Relaxed structures from a DFT study of Li on Al's site in GaAl7N8 (Cm)

They can include metastable forms and reference structures, such as a clean host or a free molecule. Learned potentials proposed many of the starting structures, and made any amorphous part.

A periodic cell (Al27Ga4LiN32, charge -2), relaxed in r2SCAN with forces of up to 0.19 eV/Å left:
64
Lattice="-5.0094 -6.2314 -5.3961 5.0094 -6.2314 5.3961 -5.0098 -6.2314 5.3975" pbc="T T T"
Ga -5.004 -6.23 -5.391
Al -4.988 -7.77 -2.681
N -4.383 -9.353 -1.839
Al -2.477 -9.318 -1.814
N -4.572 -6.23 -1.792
Li -2.529 -6.235 -1.806
Al -2.477 -3.142 -1.814
Al -5.014 -12.462 0.007
N -1.955 -12.461 0.003
N -6.973 -9.332 -0.016
Ga -5.019 -9.347 0
N -1.901 -9.348 0.004
Al -4.987 -6.23 -0.012
Ga -0.046 -6.23 -0.019
N -1.902 -3.111 0.004
N -1.938 -6.23 0.115
Al -7.499 -10.901 0.932
N -4.382 -10.943 0.914
Al -2.498 -10.894 0.906
N 0.615 -10.867 0.918
N -4.4 -7.763 0.937
Al -2.495 -7.774 0.9
N 0.624 -7.826 0.927
Al -2.495 -4.686 0.899
N 0.623 -4.635 0.927
N 0.615 -1.594 0.918
N -6.863 -14.121 2.638
N -6.862 -10.8 2.636
Al -5.034 -14.01 2.703
N -1.902 -14.039 2.687
Al -5.034 -10.914 2.703
N -1.902 -10.883 2.687
Al 0.021 -10.922 2.715
Al -5.016 -7.795 2.708
N -1.901 -7.805 2.718
Al -0.004 -7.794 2.697
N -1.901 -4.655 2.719
Al -0.004 -4.667 2.697
N -4.409 -15.579 3.606
Al -2.516 -15.568 3.591
N -4.349 -12.462 3.554
Al -2.435 -12.461 3.601
Al -2.516 -9.354 3.591
N -4.409 -9.344 3.606
N 0.626 -9.339 3.557
N -4.384 -6.23 3.554
Al -2.485 -6.23 3.589
N 0.583 -6.23 3.597
Al 2.489 -6.229 3.601
Al -5.005 -15.573 5.401
N -1.909 -12.461 5.431
Al -5.005 -9.351 5.401
N -1.964 -9.359 5.381
Ga -0.01 -9.345 5.396
N -1.907 -6.23 5.39
Al -2.499 -14.016 6.315
Al -2.499 -10.907 6.315
N 0.61 -10.929 6.333
Al -2.489 -7.789 6.328
N 0.627 -7.75 6.31
Al 2.511 -7.796 6.302
N -1.904 -13.997 8.117
N -1.904 -10.925 8.117
Al -0.006 -10.897 8.104

A periodic cell (Al27Ga4LiN32, atomic moments summing to 1.4 μB), relaxed in r2SCAN with forces of up to 0.25 eV/Å left:
64
Lattice="-5.0094 -6.2314 -5.3961 5.0094 -6.2314 5.3961 -5.0098 -6.2314 5.3975" pbc="T T T"
Al -5 -7.816 -2.708
N -4.383 -9.352 -1.832
Al -2.497 -9.35 -1.779
N -4.586 -6.231 -1.788
Li -2.433 -6.231 -1.766
Al -2.496 -3.111 -1.779
Al -5.003 -12.461 0
N -6.965 -9.332 -0.009
Ga -5.015 -9.347 0.003
N -1.899 -9.347 0.012
Al -4.989 -6.23 0.044
Ga -0.043 -6.23 -0.006
N -1.9 -3.112 0.013
N -1.959 -6.231 0.123
Al -7.519 -10.905 0.876
N -4.386 -10.937 0.916
Al -2.496 -10.903 0.903
N 0.61 -10.874 0.913
N -4.4 -7.771 0.936
Al -2.504 -7.793 0.924
N 0.613 -7.815 0.923
Al -2.504 -4.667 0.923
N 0.613 -4.645 0.923
N 0.611 -1.586 0.913
N -6.862 -14.142 2.61
N -6.863 -10.783 2.611
Al -4.992 -14.013 2.695
N -1.901 -14.018 2.7
Al -4.993 -10.91 2.696
N -1.9 -10.905 2.701
Al 0.011 -10.876 2.689
Al -5.004 -7.791 2.71
N -1.897 -7.807 2.723
Al -0.001 -7.787 2.701
N -1.897 -4.653 2.723
Al -0.002 -4.673 2.701
N -4.414 -15.573 3.601
Al -2.511 -15.57 3.595
N -4.39 -12.462 3.566
Al -2.485 -12.461 3.607
N -4.414 -9.35 3.602
Al -2.511 -9.353 3.594
N 0.626 -9.34 3.564
N -4.382 -6.23 3.558
Al -2.484 -6.23 3.587
N 0.59 -6.23 3.596
Al 2.488 -6.23 3.601
Al -5.003 -15.569 5.401
N -1.9 -12.461 5.41
Al -5.004 -9.353 5.401
N -1.956 -9.359 5.387
Ga -0.006 -9.344 5.399
N -1.9 -6.23 5.389
N 3.054 -6.23 5.394
Al -2.504 -14.013 6.305
Al -2.504 -10.909 6.305
N 0.609 -10.921 6.332
Al -2.509 -7.785 6.271
N 0.623 -7.755 6.311
Al 2.513 -7.788 6.299
N -1.896 -14.008 8.102
N -1.896 -10.914 8.101
Al 0.005 -10.901 8.106
Ga -0.006 -12.462 10.786

A periodic cell (Al27Ga4LiN32, charge +2), relaxed in r2SCAN with forces of up to 1.08 eV/Å left:
64
Lattice="-5.0094 -6.2314 -5.3961 5.0094 -6.2314 5.3961 -5.0098 -6.2314 5.3975" pbc="T T T"
Al -5.032 -7.774 -2.679
Li -2.766 -5.973 -1.999
N -4.386 -9.335 -1.847
N -4.617 -6.226 -1.793
Al -2.544 -9.457 -1.631
N -1.631 -7.043 -0.598
Al -5.019 -12.447 -0.012
Ga -0.038 -12.426 -0.003
Ga -5.035 -9.35 0.003
Al -0.001 -9.401 0.037
N -6.971 -9.324 -0.01
N -1.922 -3.087 -0.024
N -1.899 -9.534 0.096
Al -7.499 -10.878 0.927
N -4.416 -10.941 0.904
N 0.635 -10.895 0.932
Al -2.546 -8.005 0.91
N -4.385 -7.751 0.912
N 0.589 -7.827 0.902
N 0.559 -4.645 0.897
N 0.597 -1.587 0.926
Al -2.542 -11.001 0.964
Al -2.628 -4.354 1.051
N -6.854 -10.793 2.642
N -1.934 -14.05 2.675
Al -5.019 -10.872 2.687
N -1.886 -10.872 2.699
Al -0.003 -10.893 2.703
Al -5.025 -7.767 2.696
N -1.911 -7.764 2.655
Al -0.006 -7.77 2.688
Al 0.003 -4.664 2.692
N -1.904 -4.644 2.691
Al -4.799 -13.934 2.767
N -4.23 -12.372 3.518
Al -2.525 -9.357 3.541
N 0.613 -9.318 3.549
Al 2.513 -9.334 3.541
Al -2.52 -6.204 3.532
N -4.434 -15.573 3.61
Al -2.517 -15.549 3.63
Al -2.346 -12.431 3.605
N -4.41 -9.306 3.598
N -4.405 -6.207 3.555
N 0.575 -6.215 3.584
Al 2.477 -6.225 3.584
N -6.604 -13.916 3.661
Ga -4.82 -12.46 5.301
Al -0.019 -12.47 5.388
Al -5.034 -9.348 5.368
N -1.97 -9.343 5.381
Ga -0.024 -9.326 5.357
N 3.035 -6.26 5.382
N -1.915 -6.201 5.351
N -1.926 -12.442 5.451
Al -2.649 -7.753 5.919
Al -2.502 -14.011 6.31
Al -2.532 -10.891 6.31
N 0.602 -10.928 6.313
N 0.551 -7.753 6.338
Al 2.475 -7.762 6.292
N -1.91 -13.977 8.089
N -1.926 -10.855 8.098
Al -0.038 -10.892 8.11

A periodic cell (Al27Ga4LiN32, charge +2, atomic moments summing to 1.3 μB), relaxed in r2SCAN with forces of up to 1.07 eV/Å left:
64
Lattice="-5.0094 -6.2314 -5.3961 5.0094 -6.2314 5.3961 -5.0098 -6.2314 5.3975" pbc="T T T"
Al -5.038 -7.773 -2.683
Li -2.801 -5.949 -1.991
Al -2.493 -3.102 -1.853
N -4.377 -9.335 -1.849
N -4.661 -6.221 -1.799
Al -2.537 -9.458 -1.646
N -1.748 -6.97 -0.689
Al -5.016 -12.448 -0.003
Ga -0.032 -12.433 -0.001
Ga -5.025 -9.351 0.004
Al 0.014 -9.398 0.028
N -6.957 -9.327 -0.015
N -1.922 -3.085 -0.023
N -1.886 -9.503 0.077
Al -7.498 -10.877 0.926
N -4.407 -10.94 0.908
N 0.632 -10.895 0.932
Al -2.531 -7.996 0.92
N 0.612 -7.845 0.919
N -4.37 -7.747 0.91
N 0.557 -4.653 0.899
N 0.595 -1.592 0.927
Al -2.534 -10.983 0.956
Al -2.621 -4.371 1.038
N -6.854 -10.78 2.635
N -1.941 -14.053 2.672
Al -5.024 -10.877 2.691
N -1.902 -10.863 2.698
Al -0.017 -10.888 2.699
Al -5.017 -7.772 2.7
N -1.9 -7.761 2.657
Al 0.006 -7.776 2.697
N -1.895 -4.654 2.684
Al 0.005 -4.669 2.697
Al -4.799 -13.981 2.78
N -4.257 -12.397 3.532
Al -2.514 -6.206 3.542
N -4.409 -15.594 3.614
Al -2.507 -15.561 3.624
N -6.707 -13.843 3.564
Al -2.34 -12.435 3.602
N -4.409 -9.313 3.601
Al -2.528 -9.35 3.552
N 0.613 -9.323 3.556
N -4.398 -6.216 3.559
N 0.582 -6.217 3.59
Al 2.484 -6.226 3.588
Ga -4.762 -12.499 5.337
Al -0.023 -12.468 5.384
Al -5.033 -9.349 5.37
N -1.971 -9.338 5.391
Ga -0.023 -9.331 5.362
N 3.036 -6.253 5.386
N -1.911 -6.203 5.356
N -1.936 -12.444 5.456
Al -2.636 -7.746 5.97
Al -2.487 -14.023 6.318
Al -2.527 -10.889 6.314
N 0.604 -10.933 6.314
N 0.544 -7.758 6.348
Al 2.472 -7.763 6.292
N -1.898 -13.974 8.096
N -1.913 -10.854 8.099
Al -0.02 -10.901 8.113

A periodic cell (Al27Ga4LiN32, charge +4), relaxed in r2SCAN with forces of up to 0.60 eV/Å left:
64
Lattice="-5.0094 -6.2314 -5.3961 5.0094 -6.2314 5.3961 -5.0098 -6.2314 5.3975" pbc="T T T"
Al -5.076 -7.819 -2.707
N -4.41 -9.374 -1.867
N -4.937 -6.233 -1.802
Al -2.444 -3.068 -1.765
Al -2.61 -9.64 -1.689
Al -7.469 -9.48 -1.747
N -1.925 -6.123 -1.716
Li -3.577 -5.094 -1.148
N -1.966 -6.111 -0.358
N -1.888 -9.369 -0.057
Ga -5.023 -9.379 0.011
N -1.872 -3.106 -0.012
N -6.956 -9.45 0.066
Al -2.496 -7.828 0.799
Al -7.525 -11.034 0.924
N -4.423 -10.982 0.889
Al -2.532 -10.933 0.859
N 0.628 -10.916 0.898
N 0.587 -7.882 0.891
N -4.368 -7.79 0.885
N 0.59 -4.663 0.9
Al -2.451 -4.584 0.93
N 0.598 -1.612 0.923
Al -0.127 -10.907 2.589
N -1.979 -10.849 2.612
N -1.888 -7.79 2.604
Al -4.246 -14.054 2.699
N -2.049 -14.128 2.667
Al -4.782 -10.971 2.705
Al -4.98 -7.816 2.668
Al 0.013 -7.841 2.673
N -1.867 -4.731 2.673
Al 0.008 -4.743 2.673
N -6.911 -11.159 2.969
N 0.67 -9.444 3.526
Al -2.526 -9.337 3.501
N -4.376 -6.264 3.523
Al -2.491 -6.266 3.525
Al 2.512 -6.294 3.546
N -4.373 -15.653 3.581
N -4.183 -12.466 3.561
Al -2.19 -12.446 3.609
N -4.428 -9.366 3.581
N 0.614 -6.284 3.565
N -1.951 -9.389 5.338
N 3.066 -6.231 5.345
Al -4.988 -15.629 5.352
Al -0.131 -12.555 5.444
Ga -4.716 -12.508 5.35
Al -5.004 -9.382 5.373
Ga 0.001 -9.372 5.372
N -1.888 -6.281 5.364
Al 0.02 -6.281 5.365
N -1.994 -12.515 5.491
Al -2.628 -7.818 5.957
N 0.668 -11 6.232
Al 2.547 -7.792 6.208
Al -2.527 -14.104 6.313
Al -2.524 -10.922 6.287
N 0.634 -7.798 6.27
Al 0.038 -10.941 8.046
N -1.869 -14.076 8.068
N -1.876 -10.928 8.052
Ga -0.009 -12.466 10.742

A periodic cell (Al27Ga4LiN32, charge -1, atomic moments summing to 0.7 μB), relaxed in r2SCAN with forces of up to 0.18 eV/Å left:
64
Lattice="-5.0094 -6.2314 -5.3961 5.0094 -6.2314 5.3961 -5.0098 -6.2314 5.3975" pbc="T T T"
Al -4.978 -7.819 -2.703
N -4.377 -9.359 -1.825
Al -2.473 -9.335 -1.805
N -4.604 -6.23 -1.78
Li -2.377 -6.226 -1.823
Al -2.473 -3.124 -1.805
Ga -10.013 -12.461 0.001
N -6.909 -12.46 0.002
Al -5.005 -12.461 0.013
N -1.948 -12.46 0.006
Ga -5.016 -9.354 0.008
N -1.896 -9.351 0.013
N -6.965 -9.329 -0.012
Ga -0.049 -6.229 -0.012
N -1.896 -3.106 0.013
Al -4.988 -6.229 0.051
N -1.958 -6.229 0.134
Al -7.497 -10.898 0.924
N -4.382 -10.938 0.926
Al -2.494 -10.901 0.909
N 0.618 -10.869 0.913
N -4.399 -7.772 0.941
Al -2.5 -7.793 0.917
N 0.617 -7.813 0.927
Al -2.5 -4.665 0.917
N 0.617 -4.645 0.926
N 0.619 -1.589 0.913
N -6.884 -14.123 2.643
N -6.884 -10.798 2.643
Al -5.043 -14.015 2.703
N -1.887 -14.017 2.704
Al -5.042 -10.906 2.703
N -1.887 -10.904 2.704
Al 0.032 -10.871 2.694
Al -5.01 -7.792 2.716
N -1.896 -7.806 2.723
Al 0.001 -7.785 2.705
N -1.895 -4.652 2.723
Al 0.001 -4.672 2.705
N -4.408 -15.572 3.603
Al -2.509 -15.567 3.598
N -4.388 -12.461 3.562
Al -2.488 -12.46 3.607
Al -2.51 -9.354 3.598
N -4.408 -9.349 3.604
N 0.631 -9.331 3.571
N -4.378 -6.228 3.56
Al -2.479 -6.229 3.598
N 0.589 -6.229 3.604
Al 2.495 -6.229 3.603
Al -4.999 -15.568 5.401
N -1.9 -12.461 5.414
Al -4.999 -9.352 5.401
N -1.956 -9.36 5.385
Ga -0.007 -9.336 5.404
Al -2.498 -14.016 6.316
Al -2.498 -10.905 6.316
N 0.61 -10.917 6.337
Al -2.487 -7.791 6.32
N 0.628 -7.752 6.323
Al 2.516 -7.789 6.305
N -1.898 -13.994 8.112
N -1.898 -10.927 8.113
Al -0.001 -10.896 8.112

A periodic cell (Al27Ga4LiN32, charge +1, atomic moments summing to 0.7 μB), relaxed in r2SCAN with forces of up to 0.15 eV/Å left:
64
Lattice="-5.0094 -6.2314 -5.3961 5.0094 -6.2314 5.3961 -5.0098 -6.2314 5.3975" pbc="T T T"
Al -5.021 -7.774 -2.677
Li -2.737 -5.98 -1.949
N -4.382 -9.343 -1.849
N -4.623 -6.221 -1.8
Al -2.519 -9.396 -1.648
N -1.718 -6.956 -0.594
Al -5.014 -12.454 -0.002
Ga -0.033 -12.434 0
Ga -5.025 -9.357 0.001
Al 0.002 -9.384 0.023
N -6.96 -9.326 -0.02
Al -5.019 -6.244 -0.015
N -1.92 -3.088 -0.023
N -1.893 -9.525 0.089
Al -7.501 -10.872 0.925
N -4.408 -10.947 0.909
N 0.631 -10.891 0.926
Al -2.525 -7.965 0.862
N -4.385 -7.759 0.914
N 0.615 -7.832 0.91
N 0.554 -4.664 0.892
N 0.603 -1.592 0.925
Al -2.533 -10.988 0.96
Al -2.603 -4.407 1.014
N -6.855 -10.77 2.631
N -1.907 -7.762 2.641
N -1.919 -14.049 2.678
Al -5.022 -10.881 2.693
N -1.891 -10.87 2.705
Al -0.003 -10.895 2.701
Al -5.022 -7.772 2.694
Al 0.001 -7.774 2.679
N -1.897 -4.66 2.678
Al 0.008 -4.669 2.691
Al -4.881 -13.951 2.804
N -4.24 -12.386 3.524
Al -2.523 -9.344 3.542
Al 2.515 -9.327 3.542
Al -2.515 -6.215 3.538
N -4.405 -15.589 3.607
Al -2.513 -15.557 3.615
N -6.675 -13.886 3.576
Al -2.361 -12.438 3.609
N -4.408 -9.309 3.599
N 0.611 -9.319 3.556
N -4.401 -6.213 3.556
N 0.58 -6.219 3.59
Al 2.485 -6.213 3.591
Ga -4.904 -12.495 5.294
Al -5.025 -9.354 5.372
N -1.972 -9.34 5.39
Ga -0.021 -9.331 5.369
N 3.034 -6.267 5.393
N -1.912 -6.202 5.356
N -1.914 -12.446 5.451
Al -2.619 -7.747 6
Al -2.5 -14.012 6.309
Al -2.538 -10.903 6.306
N 0.611 -10.936 6.312
Al 2.465 -7.773 6.309
N 0.54 -7.758 6.36
N -1.904 -13.967 8.096
Al -0.026 -10.89 8.111
N -1.922 -10.845 8.097

A periodic cell (Al27Ga4LiN32, charge +3, atomic moments summing to 0.7 μB), relaxed in r2SCAN with forces of up to 0.21 eV/Å left:
64
Lattice="-5.0094 -6.2314 -5.3961 5.0094 -6.2314 5.3961 -5.0098 -6.2314 5.3975" pbc="T T T"
Al -5.078 -7.813 -2.703
N -4.411 -9.368 -1.861
Al -7.474 -9.476 -1.754
N -4.951 -6.231 -1.799
N -1.959 -6.21 -1.776
Al -2.435 -3.106 -1.788
Al -2.608 -9.63 -1.681
Li -3.49 -5.2 -1.207
N -1.887 -6.159 -0.308
Ga -5.026 -9.377 0.021
N -1.889 -9.367 -0.047
N -1.873 -3.122 -0.02
N -6.962 -9.442 0.061
Al -2.49 -7.795 0.784
N -4.422 -10.978 0.897
Al -2.538 -10.931 0.871
N 0.627 -10.911 0.901
N 0.588 -7.868 0.89
N -4.37 -7.788 0.889
N 0.598 -4.659 0.905
Al -2.44 -4.631 0.901
N 0.598 -1.607 0.925
Al -7.517 -11.024 0.959
Al -0.12 -10.902 2.601
N -1.965 -10.84 2.615
N -1.888 -7.786 2.606
N -2.045 -14.125 2.667
Al -4.26 -14.031 2.707
Al -4.861 -10.972 2.72
Al -4.982 -7.815 2.67
Al 0.016 -7.839 2.669
N -1.868 -4.729 2.666
Al 0.011 -4.736 2.669
N -6.847 -11.137 2.902
N 0.672 -9.437 3.526
Al -2.532 -9.336 3.501
N -4.377 -6.258 3.526
Al -2.489 -6.263 3.528
N -4.38 -15.642 3.581
N -4.172 -12.449 3.573
Al -2.2 -12.436 3.619
N -4.421 -9.356 3.583
N 0.614 -6.278 3.569
Al 2.512 -6.296 3.551
Ga -4.856 -12.493 5.337
N -1.947 -9.384 5.345
Al -4.987 -15.619 5.361
Al -0.121 -12.544 5.447
Al -5 -9.384 5.373
Ga 0.01 -9.381 5.368
N -1.892 -6.273 5.366
Al 0.019 -6.273 5.37
N 3.063 -6.237 5.353
N -1.974 -12.507 5.499
Al -2.623 -7.813 5.968
N 0.669 -10.996 6.241
Al 2.544 -7.807 6.21
Al -2.537 -14.086 6.306
Al -2.534 -10.928 6.285
N 0.63 -7.796 6.273
Al 0.036 -10.934 8.046
N -1.873 -14.079 8.07
N -1.878 -10.923 8.058
Ga -0.011 -12.458 10.746

A periodic cell (Al27Ga4LiN32, charge -2), relaxed in r2SCAN with forces of up to 0.24 eV/Å left:
64
Lattice="-5.0094 -6.2314 -5.3961 5.0094 -6.2314 5.3961 -5.0098 -6.2314 5.3975" pbc="T T T"
Al -5.006 -7.791 -2.694
N -4.379 -9.352 -1.846
Al -2.49 -9.34 -1.801
N -4.423 -6.238 -1.787
Al -2.505 -6.207 -1.815
Al -2.478 -3.139 -1.81
N -6.954 -9.252 -0.06
Al -5.036 -12.454 0.007
Ga -9.992 -12.439 0.013
Ga -5.063 -9.367 0.007
N -1.908 -9.332 -0.014
Al -5.01 -6.239 0.008
N -1.972 -6.245 0.014
Ga -0.018 -6.236 -0.01
N -1.907 -3.1 0.018
Al -0.002 -3.11 -0.003
Li -7.52 -10.902 0.91
N -4.363 -10.94 0.927
Al -2.456 -10.899 0.91
N 0.485 -10.864 0.929
N -4.395 -7.76 0.928
Al -2.51 -7.805 0.903
N 0.614 -7.812 0.926
Al -2.499 -4.668 0.899
N 0.605 -4.641 0.919
N 0.617 -1.599 0.924
N -6.908 -14.018 2.705
Al -5.009 -14.015 2.701
N -1.894 -14.011 2.684
Al -5.034 -10.908 2.698
N -1.904 -10.9 2.732
Al 0.017 -10.903 2.687
Al -5.008 -7.79 2.702
N -1.899 -7.805 2.682
Al -0.002 -7.789 2.703
N -1.901 -4.669 2.691
Al -0.004 -4.671 2.703
N -6.865 -10.91 2.834
N -4.382 -6.233 3.546
N -4.42 -15.575 3.588
Al -2.505 -15.573 3.608
N -4.37 -12.47 3.559
Al -2.479 -12.466 3.608
N -4.404 -9.338 3.602
Al -2.508 -9.343 3.603
N 0.622 -9.338 3.567
Al -2.476 -6.236 3.617
N 0.603 -6.225 3.587
Al 2.499 -6.234 3.593
N -1.86 -6.341 5.332
Al -4.986 -15.592 5.41
N -1.906 -12.445 5.416
N -1.967 -9.364 5.411
Ga -0.013 -9.336 5.4
N 3.049 -6.239 5.381
Al -2.496 -14.038 6.294
Al -2.509 -10.909 6.311
N 0.615 -10.937 6.318
Al -2.491 -7.759 6.289
N 0.625 -7.754 6.326
Al 2.51 -7.779 6.299
N -1.898 -14.014 8.103
N -1.894 -10.907 8.102
Al 0.009 -10.906 8.101

A periodic cell (Al27Ga4LiN32, atomic moments summing to 1.4 μB), relaxed in r2SCAN with forces of up to 0.30 eV/Å left:
64
Lattice="-5.0094 -6.2314 -5.3961 5.0094 -6.2314 5.3961 -5.0098 -6.2314 5.3975" pbc="T T T"
Al -5.004 -7.791 -2.69
N -4.385 -9.352 -1.837
Al -2.488 -9.348 -1.804
N -4.417 -6.241 -1.79
Al -2.507 -6.22 -1.799
Al -2.482 -3.12 -1.78
N -6.937 -9.217 -0.089
N -1.953 -12.455 0.003
Ga -5.013 -9.364 0.003
N -1.905 -9.351 -0.001
Al -4.998 -6.236 0.007
N -1.961 -6.245 0.015
Ga -0.014 -6.223 -0.006
N -1.899 -3.097 0.029
N -4.408 -10.938 0.932
Al -2.505 -10.899 0.914
N 0.448 -10.868 0.919
N -4.401 -7.768 0.924
Al -2.505 -7.801 0.902
N 0.61 -7.808 0.926
Al -2.498 -4.669 0.895
N 0.613 -4.643 0.922
N 0.614 -1.592 0.927
Li -7.435 -10.942 0.952
N -6.91 -14.018 2.708
Al -5.011 -14.006 2.699
N -1.893 -14.013 2.7
Al -5.038 -10.901 2.715
N -1.889 -10.899 2.705
Al 0.024 -10.899 2.747
Al -5.007 -7.796 2.704
N -1.896 -7.807 2.683
Al 0.001 -7.788 2.706
N -1.897 -4.674 2.69
Al 0.003 -4.674 2.699
N -6.896 -10.9 2.829
Al -2.527 -15.584 3.549
N -4.387 -6.23 3.546
N -4.424 -15.576 3.582
N -4.378 -12.461 3.562
Al -2.484 -12.46 3.6
N -4.407 -9.343 3.602
Al -2.507 -9.344 3.596
N 0.627 -9.332 3.572
Al -2.49 -6.24 3.568
N 0.603 -6.227 3.593
Al 2.502 -6.228 3.594
N -1.867 -6.353 5.308
Al -5.002 -15.537 5.375
N -1.898 -12.46 5.404
N -1.951 -9.359 5.4
Al -5.006 -9.35 5.399
Ga 0 -9.34 5.403
Ga -4.995 -6.258 5.377
Al 0.002 -6.23 5.391
Al -2.52 -14.002 6.337
Al -2.509 -10.909 6.311
N 0.616 -10.936 6.316
Al -2.506 -7.786 6.313
N 0.62 -7.752 6.322
Al 2.513 -7.785 6.308
N -1.896 -14.013 8.113
N -1.898 -10.909 8.099
Al -0.002 -10.906 8.09

A periodic cell (Al27Ga4LiN32, charge +2), relaxed in r2SCAN with forces of up to 0.90 eV/Å left:
64
Lattice="-5.0094 -6.2314 -5.3961 5.0094 -6.2314 5.3961 -5.0098 -6.2314 5.3975" pbc="T T T"
Al -5.049 -7.782 -2.645
Al -7.579 -9.454 -1.991
N -4.411 -9.365 -1.83
N -4.431 -6.245 -1.78
Al -2.525 -6.21 -1.802
Al -2.496 -3.132 -1.786
Al -2.498 -9.369 -1.74
N -6.598 -11.6 -0.401
N -6.671 -10.298 -0.409
N -1.973 -12.471 0.033
Ga 0.002 -12.428 0.02
Al -0.011 -9.363 0.016
N -1.916 -9.325 0.027
N -1.988 -6.271 -0.004
Al -5.006 -6.241 0.003
Ga -0.055 -6.221 -0.022
N -1.932 -3.075 0.006
Al -0.044 -3.118 -0.012
Al -4.781 -12.366 0.05
Ga -4.84 -9.425 0.065
Al -2.547 -4.669 0.773
N -4.447 -7.78 0.936
Al -2.523 -7.795 0.916
N 0.607 -7.823 0.936
N 0.627 -4.64 0.889
N 0.577 -1.588 0.948
N -4.251 -10.921 1.034
Al -2.372 -10.891 0.991
N 0.439 -10.862 0.951
Li -7.73 -10.811 1.234
N -1.9 -4.677 2.48
Al -0.011 -4.67 2.638
N -6.917 -14.032 2.741
Al -5.012 -14.006 2.723
Al -0.009 -10.903 2.737
Al -5.011 -7.794 2.731
N -1.916 -7.775 2.729
Al -0.025 -7.806 2.74
N -1.927 -14.058 2.753
Al -5.018 -10.905 2.754
N -1.897 -10.902 2.805
N -6.858 -10.907 2.855
Al -2.533 -6.151 3.397
N -4.422 -15.586 3.604
N -4.389 -12.481 3.584
Al -2.518 -12.473 3.619
N -4.421 -9.322 3.623
Al -2.539 -9.337 3.612
N 0.617 -9.335 3.579
N -4.386 -6.22 3.568
N 0.581 -6.212 3.591
Al 2.503 -6.203 3.65
N -1.904 -12.469 5.416
N -1.952 -9.319 5.408
Ga 0.001 -9.324 5.396
Al -2.503 -10.897 6.299
N 0.572 -10.931 6.307
Al 2.491 -7.791 6.323
N 0.569 -7.727 6.33
Al -2.631 -13.715 6.508
Al -2.648 -8.075 6.514
N -1.905 -13.998 8.139
N -1.92 -10.904 8.106
Al -0.022 -10.905 8.092

A periodic cell (Al27Ga4LiN32, charge +2, atomic moments summing to 1.3 μB), relaxed in r2SCAN with forces of up to 0.98 eV/Å left:
64
Lattice="-5.0094 -6.2314 -5.3961 5.0094 -6.2314 5.3961 -5.0098 -6.2314 5.3975" pbc="T T T"
Al -5.033 -7.773 -2.658
Al -7.562 -9.437 -1.986
N -4.391 -9.357 -1.854
Al -2.482 -9.357 -1.764
N -4.428 -6.239 -1.779
Al -2.519 -6.205 -1.789
Al -2.494 -3.13 -1.784
N -6.709 -11.673 -0.285
N -6.769 -10.36 -0.301
N -1.985 -12.472 0.024
Al -4.781 -12.379 0
Ga -0.008 -12.429 0.015
Ga -4.779 -9.414 0.011
Al -0.015 -9.36 0.016
N -1.929 -9.318 0.016
N -1.982 -6.263 0.011
Al -5.004 -6.234 0.003
Ga -0.046 -6.218 -0.022
N -1.927 -3.073 0.015
Al -0.035 -3.112 -0.013
Al -2.534 -4.663 0.793
N -4.449 -7.783 0.927
Al -2.518 -7.79 0.917
N 0.607 -7.824 0.928
N 0.627 -4.635 0.887
N 0.585 -1.577 0.939
N -4.276 -10.923 1.003
Al -2.366 -10.892 0.982
N 0.386 -10.863 0.954
Li -7.785 -10.907 1.257
N -1.888 -4.674 2.519
Al 0.004 -4.673 2.643
N -6.907 -14.018 2.736
Al -5.007 -13.998 2.719
Al -5.026 -10.9 2.744
Al -0.022 -10.899 2.742
Al -5.012 -7.799 2.726
N -1.908 -7.775 2.731
Al -0.012 -7.803 2.732
N -1.917 -14.049 2.754
N -1.91 -10.898 2.802
N -6.861 -10.903 2.868
Al -2.528 -6.162 3.404
N -4.405 -15.583 3.606
N -4.387 -12.473 3.578
Al -2.518 -12.465 3.622
N -4.418 -9.322 3.616
Al -2.54 -9.336 3.615
N 0.616 -9.334 3.579
N -4.38 -6.221 3.562
N 0.608 -6.215 3.569
Al 2.512 -6.204 3.632
N -1.902 -12.467 5.418
N -1.952 -9.309 5.409
Ga 0.002 -9.325 5.396
Al -2.502 -10.888 6.3
N 0.585 -10.928 6.309
Al 2.489 -7.787 6.32
N 0.566 -7.72 6.322
Al -2.625 -13.732 6.501
Al -2.628 -8.023 6.492
N -1.896 -14.002 8.134
N -1.904 -10.898 8.102
Al -0.012 -10.902 8.09

A periodic cell (Al27Ga4LiN32, charge +4), relaxed in r2SCAN with forces of up to 0.95 eV/Å left:
64
Lattice="-5.0094 -6.2314 -5.3961 5.0094 -6.2314 5.3961 -5.0098 -6.2314 5.3975" pbc="T T T"
Al -5.007 -7.787 -2.694
N -4.398 -9.358 -1.873
Al -2.489 -9.358 -1.863
Al -2.53 -6.317 -1.841
N -4.409 -6.242 -1.813
Al -2.444 -3.09 -1.797
Al -0.151 -9.31 -0.09
N -1.936 -6.205 -0.055
Al -4.343 -12.453 -0.005
Ga -0.032 -12.459 -0.002
Ga -4.466 -9.345 0.001
N -2.033 -9.241 -0.041
Al -4.986 -6.21 -0.02
N -1.87 -3.157 -0.033
N -7.076 -12.25 0.286
N -4.206 -10.914 0.937
N 0.073 -10.828 0.917
N 0.653 -7.884 0.893
N -4.403 -7.716 0.928
Al -2.494 -7.695 0.934
Al -2.507 -4.688 0.855
N 0.636 -4.654 0.909
N 0.592 -1.577 0.913
N -7.029 -11.134 0.955
Al -2.186 -10.866 0.955
N -6.912 -11.062 2.382
Al -4.857 -10.911 2.648
N -6.893 -14.055 2.699
Al -5.021 -14.007 2.66
N -1.895 -14.016 2.71
Al -4.982 -7.782 2.698
Al -0.009 -7.808 2.721
N -1.898 -7.728 2.746
N -1.891 -4.669 2.692
Al 0.011 -4.683 2.682
N -1.962 -10.878 2.816
Al -0.1 -10.942 2.757
Al -2.63 -15.58 3.274
N -4.409 -12.477 3.536
N 0.688 -9.385 3.497
N 0.629 -6.239 3.546
Al 2.549 -6.209 3.545
N -4.429 -15.578 3.582
Al -2.527 -12.453 3.596
N -4.457 -9.345 3.58
Al -2.544 -9.303 3.608
N -4.39 -6.226 3.579
Al -2.511 -6.158 3.629
Ga -5.016 -12.438 5.354
N -1.881 -12.397 5.369
Al -4.982 -9.358 5.388
N -1.941 -9.251 5.383
Ga 0.013 -9.343 5.361
N 2.923 -6.275 5.363
N 0.622 -10.925 6.299
Al -2.485 -10.816 6.266
Al 2.562 -7.854 6.284
N 0.66 -7.801 6.314
Al -2.602 -13.623 6.448
Al -2.535 -7.799 6.38
Li -3.377 -16.062 6.798
N -1.878 -14.032 8.059
N -1.881 -10.907 8.062
Al 0.002 -10.925 8.068
